Calculated properties

Task: estimate the r²SCAN+rVV10 result for the reaction O-H* + butanal → O-(butanal·H)* on amorphous Al$_2$O$_3$ with 7.2×10¹⁴ OH/cm² (supercell area of 1.11 nm²) (remark: includes a surface proton's move; one patch of a glass that a learned potential made; other bonds change too; the slab has a lower form).
Answer: newly formed H-O bond length in the product 1.01 Å and newly formed C-O bond length in the product 1.50 Å